Simulation summary

O interstitial near the SiO2/Si3N4 interface, site in a-Si3N4 at 1.5 Å from interface no. 2, coordinated by 3 Si in the +2 state and by 2 Si in the -2 state by hybrid DFT (HSE06) (remark: one site in one model; shallow levels aren't counted; includes a wider rearrangement of the stack; the defect moves or rebonds away from this site; its depth differs with its charge) => stable charge state q at E_F = E_V (amorphous Si3N4) 1 e, stable charge state at the CBM of amorphous Si3N4 -2 e